Computed values

1. perovskite LaLuO3: HSE06, of the electrons alone, at long wavelengths birefringence δ 0.051, refractive index 2.016
2. ZnSc3Ga5TiO15 (C2/m, No. 12): r2SCAN, of the electrons alone, at long wavelengths birefringence δ 0.109, refractive index 2.009
3. Ba2V2O7 (P-1, No. 2): HSE06, of the electrons alone, at long wavelengths birefringence δ 0.048, refractive index 1.793
4. Sc2HfO5 (Cmcm, No. 63): HSE06, of the electrons alone, at long wavelengths birefringence δ 0.043, refractive index 1.903
5. LuScAl2O6 (Pmn21, No. 31): HSE06, of the electrons alone, at long wavelengths birefringence δ 0.038, refractive index 1.946
6. Y2Zr2O7 (Ama2): HSE06, of the electrons alone, at long wavelengths birefringence δ 0.046, refractive index 2.025
7. Zr3GeO8 (I-42m): r2SCAN, of the electrons alone, at long wavelengths birefringence δ 0.086, refractive index 2.187